the second transition state in the aqueous oxidation of the Si-Sn bond of SiH2(OH)-SnH3 (a cluster model of SiGeSn) by H2O2, 3 further explicit waters, etchant at 1 mol/L, multistep oxidation; at this point: 2 H transfers; ωB97M-V/SMD//B3LYP-D4; Si-Sn Wiberg bond order (bond to the leaving group): 0.86; intrinsic atomic orbital charge on the central Si: 0.85 e; intrinsic atomic orbital charge on the leaving Sn: 0.36 e